DFT results

Y-Ti-Fe compound YTi2Fe9 in #166
functional: r²SCAN
shear modulus: 85.0 GPa
Young's modulus: 212 GPa
Poisson ratio: 0.25
density: 6.83 g/cm³
hydrostatic bulk modulus: 141 GPa
universal anisotropy index: 0.11